Simulation summary

r2SCAN with semicore states gives the 6 Zn atoms in amorphous mixed oxide of indium, gallium and zinc in the atomic proportions 10:1:1 (defect-free, quenched sample 7) (remark: such values missed their lab check; a learned potential made the glass) a mean size of the quadrupole coupling C_Q of ⁶⁷Zn (over all) of 28.2 MHz.